Within r2SCAN meta-GGA, GaN₄Ti₈ [I4/m, tetragonal] is found to have a surface energy of the most stable facet and termination of 1.95 J/m2 and a work function ϕ of the energetically favoured termination of the easiest-to-form crystal face of 3.74 eV.
Within r²SCAN+rVV10, BaLa4As4S [I4/mmm] is found to have a surface energy of the most stable facet and termination of 0.40 J/m2.
Cs2Zr9Ru12Al5Sb2 [P-4m2] was studied in GGA-PBEsol, where its surface energy of the most stable facet and termination equals 0.04 J/m2 and its work function ϕ of the energetically favoured termination of the easiest-to-form crystal face equals 1.22 eV.
Ca₂KO₁₀Ta₃ [P2₁/m, monoclinic] was studied in r2SCAN meta-GGA, where its surface energy of the most stable facet and termination equals 0.31 J/m2.
Al₁₄KTe₂Th₆Y₂ [P-6m2, hexagonal] was studied in r2SCAN meta-GGA, where its surface energy of the most stable facet and termination equals 0.43 J/m2 and its work function ϕ of the energetically favoured termination of the easiest-to-form crystal face equals 1.04 eV.
Within r²SCAN+rVV10, CsLa7Al4Ge4As2Te2 [R-3m] is found to have a surface energy of the most stable facet and termination of 0.50 J/m2.
Ir₂La₆Rh [C2/c, monoclinic] was studied in r2SCAN meta-GGA, where its surface energy of the most stable facet and termination equals 0.66 J/m2 and its work function ϕ of the energetically favoured termination of the easiest-to-form crystal face equals 2.67 eV.
Within r2SCAN meta-GGA, rutile niobium(IV) oxide is found to have a surface energy of the most stable facet and termination of 1.18 J/m2 and a work function ϕ of the energetically favoured termination of the easiest-to-form crystal face of 4.91 eV.
Within r2SCAN meta-GGA, Ba₂Nb₄O₇ [P4/mmm, tetragonal] is found to have a surface energy of the most stable facet and termination of 0.73 J/m2.
O₅SrY₃ [Cmcm, orthorhombic] was studied in r²SCAN+rVV10, where its surface energy of the most stable facet and termination equals 0.90 J/m2.
Within r2SCAN meta-GGA, LaO₈SrY₄ [Pmn2₁, orthorhombic] is found to have a surface energy of the most stable facet and termination of 0.85 J/m2 and a work function ϕ of the energetically favoured termination of the easiest-to-form crystal face of 2.85 eV.
Within r²SCAN+rVV10, Ac₂SbTe [P4/mmm, tetragonal] is found to have a surface energy of the most stable facet and termination of 0.54 J/m2 and a work function ϕ of the energetically favoured termination of the easiest-to-form crystal face of 2.46 eV.
CsPt₅SnTe₂ [Pmma, orthorhombic] was studied in r2SCAN meta-GGA, where its surface energy of the most stable facet and termination equals 0.26 J/m2 and its work function ϕ of the energetically favoured termination of the easiest-to-form crystal face equals 0.97 eV.
Within r2SCAN meta-GGA, CaGe [Pnma, orthorhombic] is found to have a surface energy of the most stable facet and termination of 0.66 J/m2 and a work function ϕ of the energetically favoured termination of the easiest-to-form crystal face of 3.54 eV.
S₂Sc₂Si₂SrY [Pmmn, orthorhombic] was studied in r2SCAN meta-GGA, where its surface energy of the most stable facet and termination equals 0.39 J/m2 and its work function ϕ of the energetically favoured termination of the easiest-to-form crystal face equals 1.46 eV.
Within GGA-PBEsol, CsSc₃Te₄ [P-3m1, trigonal] is found to have a surface energy of the most stable facet and termination of 0.32 J/m2 and a work function ϕ of the energetically favoured termination of the easiest-to-form crystal face of 1.63 eV.
HfMg₃N₆O₃Ti₅ [C2/m, monoclinic] was studied in r2SCAN meta-GGA, where its surface energy of the most stable facet and termination equals 1.19 J/m2 and its work function ϕ of the energetically favoured termination of the easiest-to-form crystal face equals 1.35 eV.
Within r²SCAN+rVV10, BaLa₂PdPt₂ [P2₁/m, monoclinic] is found to have a surface energy of the most stable facet and termination of 0.55 J/m2 and a work function ϕ of the energetically favoured termination of the easiest-to-form crystal face of 2.63 eV.
Lu₂Rb₃Sc₇Te₁₂ [C2/m, monoclinic] was studied in GGA-PBEsol, where its surface energy of the most stable facet and termination equals 0.31 J/m2 and its work function ϕ of the energetically favoured termination of the easiest-to-form crystal face equals 1.06 eV.
Within r2SCAN meta-GGA, C₃LaNb₂ [Immm, orthorhombic] is found to have a surface energy of the most stable facet and termination of 0.86 J/m2.
Within r²SCAN+rVV10, KLa7Pt2Rh2Te6 [P-3m1] is found to have a surface energy of the most stable facet and termination of 0.54 J/m2.
Within r2SCAN meta-GGA, S₁₀SrY₁₁Zn₂ [C2/m, monoclinic] is found to have a surface energy of the most stable facet and termination of 1.04 J/m2.
Within r2SCAN meta-GGA, Al₄Fe₃Mn [P4/mmm, tetragonal] is found to have a surface energy of the most stable facet and termination of 2.01 J/m2, a work function ϕ of the energetically favoured termination of the easiest-to-form crystal face of 4.54 eV and a plan-view Al share of the lowest-surface-energy plane of 96 %.
Cr31Rh5Al4 [P4/mmm] (element: Rh) was studied in r2SCAN meta-GGA, where its surface energy of the most stable facet and termination equals 2.52 J/m2 and its work function ϕ of the energetically favoured termination of the easiest-to-form crystal face equals 4.24 eV.